{"compound": "B located at the Σ5 (001) twist grain boundary of bcc Mo", "system": "solute coverage of one atom per 0.99 nm²", "method": "RPBE", "remark": "only its sign in r2SCAN was checked against measurements", "Rice-Wang change in the work of separation per solute atom (negative if embrittling) (solute at its most stable site on either fracture surface) [eV]": 0.41}